Simulation summary

Formula & Space group & Case & Theory & Result \\
\hline
tetragonal Y₂IrIn₈ & P4/mmm & (113) facet, outermost layer 2 In, subsurface YIn & r2SCAN meta-GGA & In surface-atom displacement along the outward normal, referenced to the slab center 0.18 Å \\
rhombohedral SrZn(CO₃)₂ & R3̄ & (011̄2) facet, outermost layer half a plane of O, subsurface C, O, half a plane of O and SrZn & r2SCAN meta-GGA & O surface-atom displacement along the outward normal, referenced to the slab center -1.61 Å \\
monoclinic Sr₂CaSnTe₄ & P2/m & (001) facet, outermost layer half a plane of SrSn, subsurface 2 Te & r²SCAN+rVV10 & Sr surface-atom displacement along the outward normal, referenced to the slab center -0.40 Å; Sn surface-atom displacement along the outward normal, referenced to the slab center -0.47 Å \\
tetragonal Sr₂Cu₃O₄Cl₂ & I4/mmm & (103) facet, outermost layer half a plane of Cu, subsurface O₂Cl & r2SCAN meta-GGA & Cu surface-atom displacement along the outward normal, referenced to the slab center 0.15 Å \\
orthorhombic K₂AgTaS₄ & Fddd & (010) facet, outermost layer 2 S, subsurface K₂AgTa & r²SCAN+rVV10 & S surface-atom displacement along the outward normal, referenced to the slab center -0.21 Å \\
monoclinic Cr₅Se₈ & C2/m & (001) facet, outermost layer half a plane of Se, subsurface Cr & r2SCAN meta-GGA & Se surface-atom displacement along the outward normal, referenced to the slab center 0.07 Å \\
trigonal In₂Te & P3̄m1 & (0001) facet, outermost layer In, subsurface Te & r²SCAN+rVV10 & In surface-atom displacement along the outward normal, referenced to the slab center 0.05 Å \\
orthorhombic Sr₃GaP₃ & Cmce & (201) facet, outermost layer Sr, subsurface P, P, Sr and Ga & r²SCAN+rVV10 & Sr surface-atom displacement along the outward normal, referenced to the slab center -0.15 Å \\
monoclinic La₄Ti₅Si₄O₂₂ & C2/m & (010) facet, outermost layer half a plane of Ti₂O₁₂, subsurface La₄Ti₃Si₄O₁₀ & r²SCAN+U & Ti surface-atom displacement along the outward normal, referenced to the slab center -0.16 Å \\
orthorhombic Nb₄B₃C₂ & Cmcm & (001) facet, outermost layer Nb₄B₃C₂, subsurface Nb₄B₃C₂ & r2SCAN meta-GGA & B surface-atom displacement along the outward normal, referenced to the slab center -0.07 Å; C surface-atom displacement along the outward normal, referenced to the slab center -0.05 Å \\
triclinic Li₂CuW₂O₈ & P1̄ & (21̄0) facet, outermost layer O (out of CuO₄), subsurface LiO₂, W, CuO₃ (out of CuO₄) and W & r2SCAN meta-GGA & O surface-atom displacement along the outward normal, referenced to the slab center -0.18 Å \\
tetragonal Ti₃P & P4₂/n & (001) facet, outermost layer Ti, subsurface Ti and TiP & r2SCAN meta-GGA & Ti surface-atom displacement along the outward normal, referenced to the slab center -0.07 Å \\
tetragonal strontium copper tellurate & I4/m & (100) facet, outermost layer 2 O, subsurface Sr₂CuTeO₂ & r2SCAN meta-GGA & O surface-atom displacement along the outward normal, referenced to the slab center -0.04 Å \\
ZnNbO3F & C2/m & (100) surface, ending in O over Zn & r2SCAN meta-GGA & O surface-atom displacement along the outward normal, referenced to the slab center -0.03 Å \\
orthorhombic Ba₅Sb₄ & Cmce & (201) facet, outermost layer half a plane of Ba, subsurface Ba and 2 Sb & r²SCAN+rVV10 & Ba surface-atom displacement along the outward normal, referenced to the slab center -0.33 Å \\
monoclinic barium bismuthate & C2/m & (201̄) facet, outermost layer half a plane of Bi, subsurface 2 O & r2SCAN meta-GGA & Bi surface-atom displacement along the outward normal, referenced to the slab center -0.22 Å \\
B11 TiAg & - & (001) facet, outermost layer Ag, subsurface Ti & r2SCAN meta-GGA & Ag surface-atom displacement along the outward normal, referenced to the slab center -0.05 Å \\
tetragonal Ca₄Ir & I4₁/amd & (110) facet, outermost layer 2 Ca, subsurface Ir & r2SCAN meta-GGA & Ca surface-atom displacement along the outward normal, referenced to the slab center -0.48 Å \\
HoAu & Pm-3m & (110) surface, ending in HoAu over HoAu & r2SCAN meta-GGA & Ho surface-atom displacement along the outward normal, referenced to the slab center 0.05 Å; Au surface-atom displacement along the outward normal, referenced to the slab center -0.22 Å \\
α-SrCN2 & Pnma & (011) surface, ending in N over SrC & r2SCAN meta-GGA & N surface-atom displacement along the outward normal, referenced to the slab center -0.30 Å \\
rhombohedral Mg₂SeS & R3̄m & (101̄7) facet, outermost layer half a plane of S, subsurface Mg & r2SCAN meta-GGA & S surface-atom displacement along the outward normal, referenced to the slab center 0.13 Å \\
monoclinic HfTi₅C₅ & C2/m & (010) facet, outermost layer HfTi₅C₅, subsurface HfTi₅C₅ & r2SCAN meta-GGA & Ti surface-atom displacement along the outward normal, referenced to the slab center -0.10 Å; Hf surface-atom displacement along the outward normal, referenced to the slab center -0.02 Å \\
monoclinic Ag₂Cr₂GeS₆ & C2/m & (131̄) facet, outermost layer 3 S, subsurface Ag₂Cr₂Ge & r2SCAN meta-GGA & S surface-atom displacement along the outward normal, referenced to the slab center -0.22 Å \\
rhombohedral Sc₄IrCu₂Al & R3̄m & (101̄1) facet, outermost layer half a plane of Al, subsurface Sc & r2SCAN meta-GGA & Al surface-atom displacement along the outward normal, referenced to the slab center -0.22 Å \\